LAK on r2SCAN geometries gives an O atom (bonded to 1 In and 3 Zn; 3.07 Å from the defect) at an O vacancy holding two H (charge 0; as two H on metals; the missing O was bonded to 2 In and 1 Zn; nearest metals In at 2.0 Å, Zn at 2.1 Å, In at 2.1 Å, Zn at 3.6 Å and Zn at 3.6 Å) in amorphous InGaZnO4 of low density (5.53 g/cm³) (remark: such values missed their lab check; a learned potential made the glass; the sign means little, as η is near 1) a ¹⁷O NMR quadrupolar coupling parameter C_Q of -2.85 MHz.